1. GaN (gallium(III) nitride), Li_Ga-S_N complex, charge 0, spin 1/2, about Cs symmetry, nucleus: Ga with 4 N at 1.92 to 1.97 Å, 1.97 Å from the atom with the most spin: r2SCAN on HSE06 geometries (remark: the isotropic part lacks core polarization; in a test radical the isotropic part was over 25% off the all-electron value) isotropic ⁶⁹Ga hyperfine coupling a -99.5 MHz, axial ⁶⁹Ga hyperfine coupling b (A∥ = a + 2b) 2.55 MHz